Calculated properties

TaC (Fm3̄m, no. 225), free-standing (100) nanofilm (thickness 1.34 nm), 6-atomic-layer film with current flowing along [001] at 300 K by r²SCAN (remark: not checked against measurements) => width-normalized ballistic conductance at ΔE_F = -0.2 eV 14.5 G₀/nm, width-normalized ballistic conductance at ΔE_F = -0.1 eV 14.8 G₀/nm, width-normalized ballistic conductance at ΔE_F = +0.1 eV 15.2 G₀/nm, width-normalized ballistic conductance at ΔE_F = +0.2 eV 16.5 G₀/nm
In-Ga-Zn oxide (amorphous, 2:1:3 metal atomic ratio), Ga atom (bonded to 4 O; 3.94 Å from the defect) at interstitial H (charge -1; as H on metal; nearest metals Zn at 1.7 Å, Zn at 1.9 Å, Zn at 2.5 Å, Zn at 2.8 Å and Zn at 3.1 Å) by r²SCAN (remark: not checked against measurements; a learned potential made the glass; usually not the lowest form at this charge; includes a lasting rearrangement of the glass; without the cell's charged background, about 0.2 eV higher per unit of positive charge; with the core hole its sign may differ) => initial-state chemical shift of the Ga 1s binding energy from its mean in the defect-free film -0.25 eV, initial-state contribution to the Ga 1s binding energy shift, referenced to the same atom with no defect present -0.05 eV
H-saturated diamond(111) surface with each top C bearing one H, etch step (*C)2CH2 + H(g) → (*C)CH3 + *C• (H• breaking the C-C back bond; once the site has reacted with 1 H2), surface unit cell of 0.88 nm² by ωB97M-V//r²SCAN+rVV10 with a CCSD(T) cluster correction (remark: this method missed its lab check on barriers; its electronic state is in doubt; semilocal DFT tends to lower or remove radicals' barriers) => reverse reaction barrier 2.33 eV
gaseous Mo(SiH2Br)Br3 by ωB97M-V//ωB97X-D3(BJ) (remark: the singlet is spin-contaminated, so the true gap may be twice this) => relative energy of the singlet (triplet taken as zero) 37.7 kJ/mol
the gas-phase ion-pair formation e⁻ + Hf(SiCl3)(NMe2)3 → Hf(SiCl3)(NMe2)2⁺ (rearranged) + NMe2⁻ + e⁻ by r²SCAN-D4//ωB97X-D3(BJ) (remark: not checked against measurements) => thermochemical threshold at 0 K 8.89 eV
La at the coincidence interface of Cu(111) with Ru(0001), substituting on the most compressed Cu site, one solute atom per 0.72 nm², matched at 13:12 surface cells, rotated by 16.1°, Ru strained by -2.7% and -2.7% by r²SCAN (remark: not checked against measurements; an idealized interface, with no sites tried inside the Ru) => ΔE_seg (bulk Cu substitutional reference, negative = exothermic segregation) 0.15 eV
gas-phase reaction Al(CH3CH(CH3)O)(CH3)2 + SiF(OSiH3)3 → Al(CH3CH(CH3)O)(CH3)F + Si(CH3)(OSiH3)3, second reactant: a molecular model of a fluoride; surface modeled: silica by ωB97X-D3(BJ) => 298 K reaction entropy at 1 bar -26.8 J/(mol K), reaction zero-point energy change ΔE_ZPE 4.2 kJ/mol
Ge(111), with one H on each top Ge atom, ordered monolayer of the alkene C6H12 (Ge-H* + R-CH=CH2 → Ge-CH2CH2R*, R = butyl), 3.61 molecules per nm², 1 per cell by r²SCAN+rVV10 on rev-vdW-DF2 geometries (remark: not checked against measurements) => ΔE_rxn per molecule (vs uncoated surface + gas, negative if favourable) -1.69 eV
AlH₃I(ads) → AlH₂I(ads) + H(ads) on Al-terminated D023-ZrAl₃(110) by harmonic transition-state theory on r²SCAN+rVV10//rev-vdW-DF2 (remark: the same calculation in rev-vdW-DF2 missed its lab check on barriers) => log10 of the rate constant of the forward reaction in s⁻¹ at 200 °C 12.1, log10 of the rate constant of the forward reaction in s⁻¹ at 300 °C 12.3, log10 of the rate constant of the forward reaction in s⁻¹ at 400 °C 12.5, log10 of the backward rate constant in site⁻¹ s⁻¹ at 300 °C and unit coverages 10.2
a-Ga₂O₃, O atom (bonded to 3 Ga; 3.10 Å from the defect) at an O vacancy with one H 3.0 Å away (charge -1; as H on metal; the missing O was bonded to 3 Ga; the metals nearest to the vacant site are Ga at 1.0 Å, Ga at 1.8 Å, Ga at 2.5 Å, Ga at 3.0 Å and Ga at 3.2 Å) by r²SCAN (remark: such values missed their lab check; a learned potential made the glass; metals trap two of the electrons; includes a lasting rearrangement of the glass) => ¹⁷O quadrupole coupling C_Q (eQV_zz/h) 3.45 MHz, EFG asymmetry parameter η 0.49
amorphous SiO2 of low density, reaction Si-O + HCl → Si-Cl + H-O of one molecule with one Si-O bond, at one 1.62 Å bond picked for a low transition state, with the attacked Si bonded to 4 O, and the leaving O to 2 Si at an angle of 129° to the bond by r²SCAN+rVV10 (remark: the glass is a bond-switching model; the attacked bond doesn't fully break) => ZPE of the transition state minus that of the free gas and the empty glass 0.00 eV, ZPVE contribution to the reaction energy ΔE_r (w.r.t. the gas-phase reactant and guest-free glass) 0.13 eV
gas-phase abstraction Ru(C2H5)Cp(CO)2 + O → Ru(CH3CH)Cp(CO)2 + OH by ωB97X-D3(BJ) => partial atomic charge (Hirshfeld) on Ru in product 1 0.33 e, O–H internuclear separation for the new bond in the second-listed product 0.98 Å, Mayer's bond order for the new oxygen-hydrogen bond in the second-listed product 0.99, Hirshfeld partial charge q(O) in the second product -0.17 e
transition state of the gas-phase reaction MoH2Cp2 + SiH(NH2)3 → MoH3Cp + Si(NH2)3(cyclo[CHCHCHCHCH]), singlet path; second reactant: a molecular model of a hydride on nitride; surface modeled: silicon nitride by ωB97X-D3(BJ) (remark: another of the model's groups binds in the highest saddle, which may lie too low) => interatomic distance R(Si-C) of the incipient bond 2.41 Å, Mayer bond order between the bond-forming Si and C atoms 0.41
an extra Ni atom in amorphous TiSi2O6, charge +2, Fermi level at mid-gap, mean over cells' lowest sites by r²SCAN (remark: not checked against measurements; a learned potential made the glass; the glass settled further in some cells) => solution energy referenced to bulk Ni 0.35 eV, solution energy relative to a free Ni atom -4.24 eV
amorphous In-Ga oxide (In:Ga = 1:1), O atom (neighbours Ga at 1.84 Å (which has 4 O), Ga at 1.84 Å (4 O), In at 2.16 Å (6 O); 3.86 Å from the defect) at an O vacancy (charge 0; the missing O was bonded to 1 In and 2 Ga; nearest metals Ga at 1.4 Å, In at 1.9 Å, Ga at 2.2 Å, In at 3.6 Å and Ga at 3.7 Å) by HSE06 on r²SCAN geometries (remark: such values missed their lab check; a learned potential made the glass; the sign means little, as η is near 1) => ¹⁷O quadrupole coupling C_Q (eQV_zz/h) 4.68 MHz, EFG asymmetry parameter η 0.86
HfO2/SiO2 on Si0.75Ge0.25(001) strained to Si, O atom (bonded to 3 Si at 1.77 to 1.89 Å; 2.3 Å from the defect's centre; 1.9 Å into the amorphous SiO2 from the Si0.75Ge0.25/SiO2 interface at the channel's upper face) at a Si dangling bond (backed by one Ge, one O and one Si) with added S (charge +1; at the Si0.75Ge0.25/SiO2 interface at the channel's upper face) in a stack by r²SCAN ΔSCF on HSE06 geometries (remark: atoms' shifts narrowly missed their lab check; one small model of the interface; the alloy is an ordered stand-in; the defect has rebonded away from its first site) => O 1s BE shift vs. the mean BE inside defect-free a-SiO₂ on the channel's top surface 1.56 eV